Relaxed structures from a DFT study of Mg on Ga's site at the threading edge (a-type) dislocation in GaN (P63mc)

They can include metastable forms and reference structures, such as a clean host or a free molecule. Learned potentials proposed many of the starting structures, and made any amorphous part.

The defect in the dipole's cell (Ga339MgN340, charge -1), relaxed in r2SCAN:
680
Lattice="27.1075 0 -0.0001 1.6682 27.6389 -0.0003 0 0 10.3674" pbc="T T T"
Ga 19.454 0.193 0.002
Ga 22.807 0.2 0
Ga 16.068 0.332 0.003
Ga 26.208 0.356 0.002
Ga 2.512 0.538 0.001
Ga 12.676 0.519 0.002
Ga 5.915 0.692 0.001
Ga 9.283 0.688 0.001
Ga 17.821 2.95 -0.001
Ga 21.136 2.902 -0.001
Ga 0.723 3.094 -0.001
Ga 14.468 3.093 -0.001
Ga 4.142 3.289 0
Ga 7.606 3.462 0.001
Ga 18.033 8.437 -0.001
Ga 27.405 8.531 -0.001
Ga 14.946 8.575 -0.001
Ga 13.773 17.252 0
Ga 7.634 17.42 0
Ga 10.722 17.383 0.001
Ga 24.018 19.608 0.018
Ga 18.466 19.789 0.005
Ga 15.44 19.98 0.001
Ga 12.342 20.113 0.001
Ga 6.05 20.16 0
Ga 9.202 20.176 0.001
Ga 24.801 22.476 0.039
Ga 17.415 22.618 0.003
Ga 28.144 22.695 0.004
Ga 14.131 22.79 -0.001
Ga 7.606 22.908 -0.001
Ga 10.866 22.89 -0.001
Ga 22.805 25.059 0.01
Ga 19.332 25.222 0.01
Ga 26.252 25.25 0.006
Ga 2.555 25.441 0
Ga 15.944 25.393 0.002
Ga 5.926 25.583 0
Ga 9.256 25.627 0
Ga 12.583 25.559 0
Ga 21.29 19.26 0.111
Ga 20.59 22.513 0.096
N 18.031 8.444 1.948
N 21.16 8.383 1.947
N 24.297 8.415 1.947
N 27.408 8.541 1.946
N 14.94 8.591 1.947
N 3.333 8.762 1.939
N 11.927 8.805 1.938
N 6.154 9.168 1.892
N 9.113 9.195 1.889
N 19.639 11.192 1.938
N 22.705 11.166 1.937
N 16.608 11.341 1.941
N 25.758 11.269 1.937
N 1.65 11.49 1.938
N 13.617 11.555 1.94
N 4.582 11.799 1.924
N 10.686 11.834 1.924
N 7.631 11.937 1.919
N 21.178 13.929 1.924
N 24.208 13.982 1.924
N 18.177 14.083 1.933
N 27.19 14.219 1.933
N 15.2 14.314 1.939
N 3.05 14.489 1.934
N 12.223 14.537 1.936
N 6.092 14.645 1.933
N 9.176 14.659 1.934
N 22.684 16.655 1.899
N 19.726 16.796 1.917
N 25.64 16.928 1.926
N 16.777 17.072 1.936
N 1.5 17.205 1.934
N 13.779 17.27 1.941
N 4.545 17.366 1.939
N 7.634 17.428 1.941
N 10.727 17.395 1.942
N 21.3 19.561 1.92
N 24.034 19.605 1.907
N 18.445 19.816 1.931
N 26.962 19.912 1.93
N 15.427 19.993 1.942
N 2.924 20.069 1.941
N 12.337 20.118 1.946
N 6.053 20.16 1.945
N 9.202 20.176 1.947
N 19.451 0.17 1.97
N 22.803 0.179 1.967
N 16.071 0.303 1.969
N 26.21 0.329 1.965
N 2.513 0.507 1.965
N 12.677 0.49 1.968
N 5.916 0.671 1.971
N 9.283 0.668 1.972
N 17.82 2.93 1.964
N 21.134 2.885 1.963
N 24.457 2.929 1.963
N 0.726 3.066 1.964
N 14.467 3.068 1.965
N 4.143 3.257 1.969
N 11.064 3.266 1.97
N 7.606 3.453 1.983
N 19.518 5.632 1.958
N 22.774 5.624 1.957
N 16.254 5.717 1.96
N 26.051 5.695 1.959
N 2.27 5.851 1.963
N 12.946 5.88 1.964
N 5.686 6.123 1.976
N 9.538 6.153 1.974
N 20.774 22.402 1.962
N 24.805 22.476 1.961
N 17.429 22.596 1.962
N 28.147 22.676 1.958
N 4.338 22.825 1.955
N 14.128 22.777 1.957
N 7.607 22.895 1.956
N 10.863 22.879 1.956
N 22.79 25.036 1.977
N 19.341 25.18 1.975
N 26.265 25.236 1.967
N 2.561 25.413 1.961
N 15.943 25.365 1.965
N 12.582 25.538 1.964
N 5.927 25.561 1.962
N 9.255 25.609 1.964
Ga 22.702 18.46 2.546
Mg 22.876 21.319 2.451
Ga 19.47 2.018 2.593
Ga 22.799 2.025 2.592
Ga 16.116 2.142 2.595
Ga 26.172 2.161 2.594
Ga 2.469 2.342 2.596
Ga 12.728 2.331 2.596
Ga 5.902 2.527 2.599
Ga 9.307 2.526 2.599
Ga 21.143 4.725 2.592
Ga 17.867 4.772 2.592
Ga 24.426 4.768 2.592
Ga 0.641 4.898 2.593
Ga 14.561 4.905 2.593
Ga 4.032 5.091 2.599
Ga 11.181 5.105 2.597
Ga 7.601 5.317 2.636
Ga 19.577 7.472 2.593
Ga 22.739 7.463 2.592
Ga 25.895 7.532 2.593
Ga 16.435 7.556 2.594
Ga 1.906 7.673 2.595
Ga 13.341 7.703 2.595
Ga 4.928 7.886 2.596
Ga 10.337 7.912 2.594
Ga 21.166 10.218 2.591
Ga 24.261 10.25 2.591
Ga 18.082 10.281 2.592
Ga 15.043 10.434 2.592
Ga 27.324 10.38 2.591
Ga 3.22 10.603 2.589
Ga 12.053 10.647 2.589
Ga 6.137 10.962 2.589
Ga 9.136 10.983 2.588
Ga 19.641 13.018 2.587
Ga 22.708 12.991 2.585
Ga 25.76 13.1 2.586
Ga 16.623 13.181 2.588
Ga 1.643 13.333 2.587
Ga 13.642 13.4 2.588
Ga 4.608 13.614 2.59
Ga 10.67 13.646 2.591
Ga 7.637 13.736 2.59
Ga 21.177 15.74 2.579
Ga 24.231 15.801 2.574
Ga 18.179 15.916 2.581
Ga 27.195 16.062 2.583
Ga 15.219 16.162 2.588
Ga 3.061 16.321 2.588
Ga 12.221 16.366 2.591
Ga 6.101 16.465 2.591
Ga 9.173 16.479 2.592
Ga 19.805 18.631 2.564
Ga 25.554 18.78 2.572
Ga 16.882 18.92 2.588
Ga 1.423 19.046 2.584
Ga 13.849 19.107 2.59
Ga 4.505 19.196 2.589
Ga 10.755 19.225 2.591
Ga 7.629 19.256 2.59
Ga 19.063 21.586 2.596
Ga 26.495 21.714 2.566
Ga 15.729 21.811 2.586
Ga 2.72 21.892 2.582
Ga 12.468 21.947 2.588
Ga 5.986 21.99 2.587
Ga 9.229 22.008 2.589
Ga 21.028 24.203 2.602
Ga 24.589 24.259 2.583
Ga 17.597 24.424 2.59
Ga 28.004 24.498 2.583
Ga 14.224 24.61 2.589
Ga 4.272 24.656 2.587
Ga 7.598 24.731 2.59
Ga 10.902 24.716 2.59
Ga 22.796 26.905 2.59
Ga 19.402 27.015 2.598
Ga 26.206 27.059 2.593
Ga 2.51 27.242 2.592
Ga 16.004 27.201 2.594
Ga 5.909 27.401 2.593
Ga 12.616 27.382 2.593
Ga 9.265 27.455 2.593
Ga 7.641 8.452 2.719
N 24.426 4.789 4.55
N 16.443 7.55 4.539
N 19.579 7.471 4.54
N 22.737 7.464 4.54
N 25.889 7.532 4.538
N 1.889 7.665 4.534
N 13.362 7.688 4.534
N 4.896 7.862 4.525
N 10.374 7.884 4.523
N 7.644 8.158 4.512
N 21.165 10.207 4.533
N 24.265 10.239 4.532
N 18.076 10.266 4.534
N 15.036 10.411 4.534
N 27.333 10.363 4.531
N 3.23 10.584 4.529
N 12.045 10.624 4.529
N 6.154 10.918 4.507
N 9.123 10.94 4.506
N 19.63 12.997 4.524
N 22.713 12.973 4.522
N 25.776 13.08 4.523
N 16.604 13.152 4.528
N 1.658 13.315 4.528
N 13.625 13.374 4.532
N 4.625 13.589 4.523
N 10.655 13.621 4.524
N 7.638 13.714 4.519
N 21.17 15.709 4.508
N 24.242 15.774 4.505
N 18.149 15.873 4.516
N 15.203 16.134 4.531
N 27.194 16.052 4.524
N 3.071 16.3 4.528
N 12.208 16.346 4.532
N 6.106 16.45 4.529
N 9.168 16.464 4.53
N 22.676 18.409 4.463
N 19.737 18.544 4.481
N 25.513 18.785 4.516
N 16.873 18.889 4.53
N 1.413 19.028 4.531
N 13.845 19.09 4.537
N 4.503 19.188 4.536
N 10.752 19.216 4.539
N 7.628 19.251 4.538
N 26.495 21.722 4.547
N 2.715 21.901 4.545
N 5.985 21.998 4.546
N 9.23 22.015 4.547
N 12.473 21.952 4.549
N 19.467 2.044 4.558
N 22.804 2.057 4.556
N 16.117 2.162 4.558
N 26.174 2.194 4.555
N 2.471 2.377 4.559
N 12.727 2.36 4.561
N 9.306 2.549 4.57
N 5.904 2.552 4.569
N 21.144 4.742 4.55
N 17.869 4.787 4.551
N 0.637 4.922 4.552
N 14.568 4.921 4.553
N 4.03 5.119 4.561
N 11.186 5.128 4.562
N 7.606 5.328 4.595
N 23.011 21.446 4.641
N 19.09 21.562 4.56
N 15.743 21.813 4.552
N 21.077 24.209 4.574
N 24.572 24.337 4.561
N 17.609 24.444 4.557
N 28.005 24.534 4.551
N 14.227 24.631 4.554
N 4.274 24.681 4.552
N 10.903 24.733 4.553
N 7.601 24.75 4.552
N 22.797 26.95 4.563
N 19.41 27.025 4.565
N 26.208 27.096 4.559
N 16.004 27.228 4.559
N 2.514 27.279 4.556
N 5.914 27.431 4.558
N 12.613 27.407 4.56
N 9.266 27.478 4.56
Ga 23.907 19.706 5.135
Ga 24.667 22.474 5.149
Ga 19.453 0.189 5.185
Ga 22.808 0.205 5.184
Ga 16.08 0.314 5.186
Ga 26.206 0.354 5.184
Ga 2.511 0.537 5.185
Ga 12.68 0.514 5.185
Ga 5.915 0.691 5.185
Ga 9.284 0.686 5.185
Ga 17.821 2.947 5.183
Ga 21.135 2.901 5.183
Ga 24.459 2.952 5.182
Ga 0.723 3.093 5.183
Ga 14.471 3.087 5.183
Ga 4.142 3.289 5.183
Ga 11.066 3.294 5.183
Ga 7.607 3.462 5.185
Ga 19.521 5.639 5.181
Ga 22.773 5.633 5.181
Ga 16.26 5.724 5.179
Ga 26.046 5.708 5.179
Ga 2.262 5.864 5.176
Ga 12.955 5.886 5.174
Ga 5.686 6.148 5.173
Ga 9.535 6.179 5.171
Ga 18.033 8.436 5.183
Ga 21.16 8.38 5.182
Ga 24.296 8.411 5.182
Ga 27.404 8.532 5.182
Ga 14.946 8.574 5.183
Ga 3.324 8.745 5.182
Ga 11.937 8.782 5.181
Ga 6.188 9.113 5.162
Ga 9.085 9.139 5.16
Ga 19.636 11.179 5.182
Ga 22.708 11.157 5.181
Ga 16.599 11.32 5.182
Ga 25.766 11.259 5.181
Ga 1.658 11.477 5.179
Ga 13.609 11.532 5.18
Ga 4.601 11.774 5.176
Ga 10.668 11.806 5.177
Ga 7.632 11.913 5.175
Ga 21.178 13.914 5.178
Ga 24.218 13.974 5.176
Ga 18.161 14.055 5.179
Ga 27.196 14.217 5.175
Ga 15.186 14.291 5.18
Ga 3.064 14.472 5.179
Ga 12.208 14.516 5.182
Ga 6.098 14.631 5.18
Ga 9.169 14.645 5.181
Ga 22.696 16.644 5.169
Ga 19.706 16.741 5.176
Ga 16.77 17.05 5.179
Ga 25.617 16.955 5.164
Ga 1.496 17.194 5.178
Ga 13.773 17.252 5.183
Ga 4.543 17.356 5.182
Ga 7.632 17.421 5.183
Ga 10.722 17.384 5.184
Ga 18.47 19.789 5.18
Ga 26.906 19.907 5.171
Ga 15.444 19.981 5.183
Ga 2.897 20.066 5.18
Ga 12.343 20.113 5.184
Ga 6.043 20.16 5.183
Ga 9.2 20.176 5.184
Ga 17.492 22.599 5.184
Ga 28.105 22.692 5.166
Ga 4.323 22.839 5.179
Ga 14.147 22.787 5.182
Ga 7.603 22.907 5.182
Ga 10.868 22.89 5.183
Ga 22.807 25.077 5.186
Ga 19.38 25.155 5.194
Ga 26.246 25.245 5.183
Ga 2.551 25.437 5.182
Ga 15.959 25.38 5.185
Ga 5.924 25.582 5.183
Ga 9.256 25.626 5.184
Ga 12.587 25.556 5.184
Ga 21.252 19.254 5.298
Ga 21.066 22.334 5.278
N 26.209 0.325 7.148
N 2.513 0.507 7.149
N 17.82 2.93 7.148
N 21.134 2.884 7.146
N 24.457 2.928 7.147
N 0.725 3.065 7.147
N 14.466 3.068 7.148
N 19.519 5.632 7.141
N 22.774 5.624 7.141
N 16.254 5.717 7.144
N 26.051 5.695 7.143
N 2.269 5.851 7.147
N 12.946 5.879 7.148
N 18.031 8.444 7.132
N 21.16 8.383 7.131
N 24.297 8.415 7.131
N 27.408 8.541 7.13
N 14.94 8.59 7.131
N 3.332 8.763 7.122
N 11.926 8.805 7.121
N 6.154 9.168 7.075
N 9.113 9.195 7.072
N 19.64 11.192 7.122
N 22.705 11.166 7.121
N 16.606 11.338 7.125
N 25.757 11.27 7.121
N 1.649 11.492 7.121
N 13.617 11.554 7.123
N 4.581 11.8 7.108
N 10.685 11.834 7.108
N 7.631 11.937 7.103
N 21.18 13.93 7.109
N 24.207 13.986 7.108
N 18.172 14.075 7.116
N 27.186 14.224 7.115
N 15.199 14.313 7.123
N 3.049 14.49 7.117
N 12.222 14.537 7.12
N 6.092 14.645 7.117
N 9.175 14.659 7.117
N 22.69 16.668 7.086
N 19.713 16.777 7.102
N 25.63 16.938 7.1
N 16.774 17.07 7.121
N 1.497 17.205 7.118
N 13.777 17.27 7.124
N 4.543 17.366 7.122
N 7.633 17.428 7.124
N 10.726 17.395 7.125
N 21.257 19.499 7.098
N 24.025 19.628 7.072
N 18.434 19.813 7.115
N 26.961 19.911 7.11
N 15.421 19.993 7.124
N 2.923 20.07 7.123
N 12.334 20.118 7.13
N 6.052 20.16 7.128
N 9.201 20.176 7.13
N 24.833 22.481 7.128
N 17.431 22.596 7.142
N 28.163 22.687 7.126
N 4.342 22.827 7.135
N 14.127 22.777 7.14
N 7.608 22.896 7.138
N 10.863 22.879 7.139
N 26.26 25.223 7.149
N 2.562 25.414 7.143
N 15.944 25.365 7.148
N 12.582 25.538 7.147
N 5.927 25.562 7.145
N 9.256 25.609 7.147
N 19.452 0.17 7.153
N 22.803 0.177 7.153
N 16.07 0.304 7.151
N 12.677 0.49 7.151
N 5.916 0.671 7.154
N 9.283 0.668 7.155
N 4.143 3.257 7.153
N 11.064 3.266 7.153
N 7.606 3.453 7.167
N 5.686 6.123 7.159
N 9.538 6.153 7.158
N 20.786 22.398 7.164
N 22.796 25.037 7.164
N 19.342 25.18 7.157
Ga 22.665 18.471 7.738
Ga 19.086 21.595 7.712
Ga 19.47 2.018 7.777
Ga 22.8 2.024 7.776
Ga 16.115 2.142 7.776
Ga 26.171 2.159 7.777
Ga 2.469 2.342 7.78
Ga 12.728 2.331 7.779
Ga 5.902 2.527 7.783
Ga 9.307 2.527 7.783
Ga 21.144 4.725 7.776
Ga 17.867 4.772 7.776
Ga 24.426 4.768 7.776
Ga 0.641 4.897 7.777
Ga 14.561 4.905 7.776
Ga 4.032 5.091 7.782
Ga 11.181 5.105 7.781
Ga 7.601 5.317 7.82
Ga 19.577 7.471 7.777
Ga 22.739 7.463 7.776
Ga 25.895 7.532 7.777
Ga 16.435 7.555 7.777
Ga 1.905 7.673 7.778
Ga 13.341 7.703 7.778
Ga 4.928 7.886 7.779
Ga 10.337 7.912 7.778
Ga 21.167 10.218 7.774
Ga 18.082 10.281 7.776
Ga 24.261 10.25 7.774
Ga 15.042 10.432 7.776
Ga 27.324 10.38 7.775
Ga 3.219 10.603 7.772
Ga 12.052 10.646 7.772
Ga 6.137 10.962 7.773
Ga 9.136 10.983 7.772
Ga 19.641 13.019 7.771
Ga 22.708 12.992 7.768
Ga 25.76 13.101 7.769
Ga 16.62 13.176 7.773
Ga 1.641 13.335 7.769
Ga 13.641 13.4 7.772
Ga 4.607 13.614 7.774
Ga 10.669 13.645 7.774
Ga 7.636 13.736 7.774
Ga 21.178 15.743 7.759
Ga 24.229 15.802 7.76
Ga 18.169 15.905 7.766
Ga 27.19 16.064 7.764
Ga 15.216 16.161 7.771
Ga 3.06 16.32 7.772
Ga 12.22 16.366 7.775
Ga 6.1 16.465 7.774
Ga 9.172 16.479 7.775
Ga 19.773 18.608 7.754
Ga 25.573 18.765 7.754
Ga 16.875 18.921 7.768
Ga 1.43 19.042 7.769
Ga 13.846 19.107 7.773
Ga 4.506 19.196 7.772
Ga 10.753 19.225 7.774
Ga 7.629 19.256 7.774
Ga 26.589 21.713 7.761
Ga 15.731 21.812 7.757
Ga 2.735 21.893 7.765
Ga 12.468 21.947 7.769
Ga 5.989 21.99 7.77
Ga 9.229 22.008 7.772
Ga 21.021 24.182 7.762
Ga 24.584 24.293 7.78
Ga 17.6 24.422 7.764
Ga 28.011 24.504 7.771
Ga 14.225 24.61 7.771
Ga 4.274 24.657 7.772
Ga 7.599 24.731 7.773
Ga 10.903 24.716 7.773
Ga 22.792 26.904 7.777
Ga 19.401 27.015 7.77
Ga 26.205 27.056 7.775
Ga 2.511 27.243 7.776
Ga 16.004 27.201 7.774
Ga 5.91 27.402 7.776
Ga 12.616 27.382 7.776
Ga 9.265 27.455 7.777
Ga 7.64 8.452 7.902
Ga 23.496 21.288 7.871
N 22.706 18.407 9.648
N 19.468 2.046 9.741
N 22.802 2.053 9.74
N 16.113 2.173 9.74
N 26.174 2.195 9.739
N 2.472 2.378 9.743
N 12.725 2.364 9.744
N 21.144 4.742 9.734
N 17.869 4.789 9.735
N 24.425 4.788 9.734
N 0.637 4.922 9.735
N 14.567 4.925 9.736
N 4.03 5.119 9.745
N 11.185 5.13 9.745
N 19.579 7.471 9.724
N 22.737 7.464 9.723
N 25.889 7.531 9.722
N 16.443 7.551 9.722
N 1.889 7.665 9.717
N 13.362 7.69 9.718
N 4.897 7.861 9.708
N 10.375 7.884 9.707
N 7.645 8.157 9.695
N 21.165 10.208 9.716
N 24.265 10.238 9.716
N 18.076 10.267 9.717
N 15.037 10.412 9.718
N 27.334 10.361 9.715
N 3.232 10.581 9.712
N 12.045 10.625 9.713
N 6.155 10.917 9.691
N 9.124 10.94 9.689
N 19.631 12.999 9.708
N 22.713 12.973 9.706
N 25.779 13.076 9.707
N 16.606 13.154 9.713
N 1.664 13.307 9.711
N 13.626 13.375 9.715
N 4.628 13.587 9.706
N 10.656 13.621 9.707
N 7.64 13.713 9.703
N 21.172 15.712 9.689
N 24.252 15.769 9.689
N 18.154 15.879 9.703
N 27.213 16.033 9.704
N 15.204 16.135 9.715
N 3.079 16.296 9.711
N 12.209 16.345 9.716
N 6.11 16.448 9.713
N 9.17 16.463 9.714
N 19.755 18.564 9.681
N 25.585 18.733 9.682
N 16.876 18.895 9.714
N 1.441 19.02 9.712
N 13.845 19.09 9.721
N 4.514 19.186 9.719
N 7.632 19.25 9.721
N 10.753 19.215 9.722
N 19.012 21.592 9.718
N 26.58 21.716 9.722
N 15.719 21.814 9.729
N 2.739 21.901 9.727
N 5.993 21.998 9.729
N 9.231 22.015 9.73
N 12.467 21.952 9.731
N 21.017 24.253 9.745
N 24.582 24.33 9.743
N 17.589 24.458 9.741
N 28.014 24.535 9.736
N 14.22 24.634 9.738
N 4.278 24.683 9.735
N 10.902 24.734 9.737
N 7.602 24.751 9.736
N 22.792 26.937 9.749
N 19.397 27.058 9.741
N 26.21 27.098 9.74
N 15.998 27.237 9.742
N 2.516 27.281 9.739
N 5.915 27.432 9.742
N 12.611 27.41 9.743
N 9.266 27.479 9.743
N 5.904 2.553 9.753
N 9.305 2.55 9.753
N 7.605 5.328 9.778
N 23.361 21.332 9.751
Ga 6.188 9.112 10.346
Ga 9.085 9.139 10.344
Ga 24.458 2.95 10.366
Ga 11.064 3.297 10.366
Ga 19.521 5.639 10.365
Ga 22.773 5.633 10.365
Ga 16.26 5.725 10.363
Ga 26.046 5.707 10.363
Ga 2.262 5.864 10.359
Ga 12.954 5.888 10.358
Ga 5.687 6.148 10.356
Ga 9.535 6.18 10.354
Ga 21.16 8.38 10.366
Ga 24.296 8.411 10.365
Ga 3.325 8.743 10.366
Ga 11.937 8.783 10.365
Ga 19.636 11.18 10.366
Ga 22.708 11.157 10.365
Ga 16.6 11.322 10.366
Ga 25.767 11.256 10.365
Ga 1.66 11.472 10.363
Ga 13.61 11.532 10.364
Ga 4.602 11.772 10.36
Ga 10.668 11.806 10.361
Ga 7.633 11.913 10.359
Ga 21.179 13.915 10.361
Ga 24.221 13.969 10.361
Ga 18.163 14.058 10.364
Ga 27.204 14.205 10.36
Ga 15.187 14.292 10.363
Ga 3.067 14.469 10.363
Ga 12.208 14.516 10.366
Ga 6.1 14.631 10.364
Ga 9.17 14.645 10.365
Ga 22.703 16.636 10.351
Ga 19.712 16.748 10.36
Ga 25.644 16.926 10.36
Ga 16.771 17.052 10.363
Ga 1.506 17.187 10.362
Ga 4.548 17.355 10.366
Ga 26.942 19.896 10.363
Ga 2.914 20.066 10.366
Ga 4.335 22.841 10.366
